Calculated properties

When tetragonal Ba2Pt3HgSn4 (P-4m2, tetragonal) is calculated with HSE06, the formation energy per atom is -0.78 eV atom⁻¹. When tetragonal PbSnBi2 (I-42d, tetragonal) is calculated with r²SCAN, the formation energy per atom is 0.21 eV atom⁻¹. When GdCoAl4 (Cmcm) is calculated with PBEsol, the formation energy per atom is -0.53 eV atom⁻¹. We ran PET-OMat-S (machine-learned potential) on orthorhombic CoPd2 (Pnma, orthorhombic) and found that its formation energy per atom is 0.03 eV atom⁻¹. When tetragonal Co4Ni3Ga (I4/mmm, tetragonal) is calculated with r²SCAN (remark: doubtful: it includes the strain energy of another functional's geometry), the formation energy per atom is -0.06 eV atom⁻¹. When hexagonal V3GaC2 (P63/mmc, hexagonal) is calculated with revTPSS (remark: doubtful: it includes the strain energy of another functional's geometry), the formation energy per atom is -0.63 eV atom⁻¹. We ran HSE06 on tetragonal Ba4Hf3TiO11 (P4mm, tetragonal) and found that its formation energy per atom is -3.24 eV atom⁻¹. We ran PBEsol on monoclinic ScIn4 (P21/m, monoclinic) and found that its formation energy per atom is -0.25 eV atom⁻¹. When orthorhombic V2Cu3Pd3 (Fmmm, orthorhombic) is calculated with r2SCAN+rVV10, the formation energy per atom is -0.07 eV atom⁻¹. When triclinic In2Ga2B4AsP7 (P1, triclinic) (P1 ordering, 32% unlike pairs) is calculated with PBEsol (remark: doubtful: a label or description may not fit the structure that was computed), the formation energy per atom is -0.12 eV atom⁻¹. When trigonal PbBeZn2Te4 (P3m1, trigonal) is calculated with HSE06, the formation energy per atom is -0.42 eV atom⁻¹. We ran MACE-MPA-0 (machine-learned potential) on rhombohedral Ir4Mn (R-3m, rhombohedral) (remark: not the ground state) and found that its formation energy per atom is -0.04 eV atom⁻¹.